Simulation summary

| compound | space group | case | method | remark | result |
|---|---|---|---|---|---|
| L12 NaPb3 | - | - | PBE | - | polycrystalline Poisson's ratio ν (Hill average) 0.343; speed of sound (longitudinal, polycrystalline) 2.346 km/s; transverse wave speed cT in a polycrystalline solid 1.147 km/s; Debye temperature (elastic) 123.2 K |
| NbN | No. 194 | on the lattice of HfN | r2SCAN | without LO-TO splitting | top zone-centre optical mode 616 cm-1 |